RbFePBr (Cc) was studied in PBEsol (remark: doubtful), where its calculated band-gap energy equals 0.00 eV.
When Fe3Si (Fm-3m) at ambient pressure is measured, the band gap is 0 eV (metallic, no gap). Within WC, Fe3Si (Fm-3m) (at 20 GPa) is found to have a calculated band-gap energy of 0.00 eV.
Within PBE0@PBE, In2AlGaN4 (P3m1) (-0.8% uniaxial strain along [11-20]) is found to have a calculated band-gap energy of 2.34 eV.
Within GW (G0W0@PBE), ordered Ge0.5Si0.5O2 (Cmmm) is found to have a calculated band-gap energy of 5.37 eV.